Compound & System & Theory & Remark & Core-level O 1s binding energy (from the vacuum level of the adsorbate-free surface, calibrated to one measured line) [eV] & Core-level O 1s binding-energy shift (relative to the substrate's own line) [eV] \\
\hline
α-cristobalite SiO2(101) slab with single (Q3) silanols at a coverage of 4.9 nm⁻² & surface O atom (bonded to Si, and to Si of the adsorbate; 0.1 Å above the adsorbate-free surface's top heavy atom) beside the adsorbed product of the step O-SiMe2(NMe2)* + H → O-SiMe2* + HNMe2 (earlier: SiMe2(NMe2)2 binds at O-H and loses NMe2 as HNMe2), adsorbed at an areal density of 0.61/nm² & HSE06 ΔSCF on r²SCAN+rVV10 geometries & its lab check passed, but had no case like this; the product may have lower forms & 537.66 & -0.30 \\